[r2SCAN+rVV10 on rescaled r2SCAN geometries] MoN (#62), V_N–Cl complex, chlorine with 6 Mo and 7 N in its coordination shell (remark: not checked against measurements; the small cell strains the interstitial, raising its energy): interstitial Cl–vacancy binding energy without zero-point correction (positive = attractive) = 4.34 eV, energy released when the vacancy captures an interstitial Cl atom (positive if exothermic, with r²SCAN zero-point correction) = 4.33 eV